{"formula": "a C vacancy with 2 N in place of 2 Si beside it near the interface of SiO2 on the polar faces of 4H-SiC", "case": "3.8 Å into the 4H-SiC from interface 1, the Si face, (0001), of 4H-SiC against SiO2", "xc": "hybrid DFT (HSE06)", "remark": "one site in one model", "total spin moment in charge state +2 [μ_B]": 0.00}
{"formula": "the reaction H2* + I* → HI* + H* on Al-terminated θ-CuAl2(001) precovered with 6.8 I per nm²", "case": "1.46 nm² cell", "xc": "RPBE//rev-vdW-DF2", "remark": "the surface itself rearranges; the path may rise further; only an estimate, as no saddle converged", "E_act vs. separately adsorbed reactants [eV]": 0.47, "reverse reaction barrier with respect to separately adsorbed products [eV]": 0.73}
{"formula": "reaction Co(Me-amd)* → Co* + Me-amd* on Co/Si-terminated CoSi2(110)", "case": "Me-amd: N,N'-dimethylacetamidinate", "xc": "RPBE//rev-vdW-DF2", "transition-state energy relative to the adsorbed reactant [eV]": 0.59}
{"formula": "alpha-quartz O2Si", "case": "P–P complex (P_{Si}–P_{Si}), total magnetic moment 1 μB for q = -1 and 0 μB for q = -2, metastable configuration at q = -2", "xc": "HISS", "remark": "one charge is never the lowest (negative U); it has rearranged away from the named sites; one vibration describes it poorly; such values missed their lab check", "Huang–Rhys factor S for relaxation in charge state -1 from the geometry of charge state -2": 96, "ħω_eff, charge state q = -1, along the -1/-2 configuration coordinate [meV]": 22, "Huang–Rhys factor S for relaxation in charge state -2 from the geometry of charge state -1": 85, "ħω_eff, charge state q = -2, along the -1/-2 configuration coordinate [meV]": 30, "FWHM at 0 K of the luminescence from hole capture by a centre of charge -2 [eV]": 0.55}
{"formula": "4H-CSi", "sg": "P6_3mc", "case": "complex formed by a vanadium atom occupying a Si lattice site and a Si-site vacancy, h and k Si sites, moment 0 μB for q = +1 and 1 μB for q = 0, metastable structure for q = +1", "xc": "DD-r²SCAN", "remark": "the same atoms are lower as another defect; the spin is unsure; may be a broken-symmetry spin state", "(0/+1) defect level above the top of the valence band [eV]": 0.31, "(0/+1) defect level below the bottom of the conduction band [eV]": 3.19}
{"formula": "monoclinic As2Se3", "sg": "C2/m", "case": "B atom occupying a Se lattice site, Wyckoff position 4i, 3-fold coordinated by As, average bond length 2.64 Å", "xc": "r²SCAN+rVV10", "Bader charge on B for defect charge state q = +3 [e]": 0.53, "Bader charge on B for defect charge state q = +1 [e]": 0.38, "Bader charge on B for defect charge state q = -3 [e]": -0.10}
{"formula": "MgO", "sg": "Fm-3m", "case": "Co on Mg's site, charge -1, spin 1, about Oh symmetry, nucleus: Co with 6 O at 2.21 Å, part of the defect and with the most spin", "xc": "DD-PBE0 on HSE06 geometries", "remark": "transition-metal guests' couplings missed their lab check; the orbital term is left out, and may be large", "one-third of the trace of the ⁵⁹Co hyperfine tensor [MHz]": -194, "axial part (A∥ − A_iso)/2 of the ⁵⁹Co hyperfine coupling [MHz]": 0.00}
{"formula": "polar orthorhombic HfO2", "sg": "Pca2_1", "case": "F–Sc complex (F_{O}–Sc_{Hf}), lowest formation energy configuration for each q", "xc": "DD-r²SCAN", "remark": "not checked against measurements", "V_rel (q = 0) [Å3]": 0.3, "slope of the defect formation energy versus biaxial strain in the (001) plane (tensile positive) for charge state 0 [meV/%]": 10, "strain derivative of the defect formation energy under uniaxial tension along [100], charge state 0 [meV/%]": 4}
{"formula": "amorphous In2O3", "case": "O atom (neighbours In at 2.14 Å (which has 6 O), In at 2.16 Å (6 O), In at 2.16 Å (6 O), In at 2.20 Å (6 O)), defect-free, quenched sample 5", "xc": "r²SCAN ΔSCF", "remark": "not checked against measurements; a learned potential made the glass", "O 1s core-level binding energy shift relative to the O average in the defect-free film [eV]": 0.42}
{"formula": "fcc Cu Σ3(111)[1-10] symmetric tilt GB (coherent twin) with Ni solute", "case": "Cu-site substitution, solute areal density 1.51 nm⁻²", "xc": "LAK + Landauer transport", "remark": "the same calculation in r2SCAN missed its lab check on pure metals' clean boundaries; the solute hardly binds there; the solute's site lies off the boundary plane; may not be converged", "segregation-induced change in GB specific resistance [fΩ m²]": 0.0393, "resistance-area product [fΩ m²]": 0.0650, "mean electron reflectance [%]": 6.76, "Landauer conductance per unit area [×10¹⁵ S/m²]": 1.040}
{"formula": "amorphous In-Ga oxide (In:Ga = 2:1)", "case": "In atom (bonded to 6 O; 3.49 Å from the defect) at an O vacancy holding one H (charge +1; as H on metal; the missing O was bonded to 1 In and 2 Ga; nearest metals Ga at 1.8 Å, Ga at 2.0 Å, In at 2.6 Å, In at 3.3 Å and In at 3.3 Å)", "xc": "DFT (r2SCAN)", "remark": "such values missed their lab check, which had only other elements; a learned potential made the glass", "C_Q (e²qQ/h) of ¹¹⁵In [MHz]": 256, "EFG asymmetry parameter η": 0.64}
{"formula": "the gas-phase ligand exchange Ir(hfac)(CO)2 + AlCl3 → IrCl(CO)2 + Al(hfac)Cl2", "case": "hfac: hexafluoroacetylacetonate", "xc": "ωB97M-V//ωB97X-D3(BJ)", "remark": "not checked against measurements", "enthalpy of the singlet transition state for step 2 of 2 relative to the separated reactants at 298 K [kJ/mol]": -70.4}